1. ZrPt8 (#139), cell parameters taken from WPt8: GFN1-xTB (tight binding) (remark: without LO-TO splitting) top optical phonon 169 cm⁻¹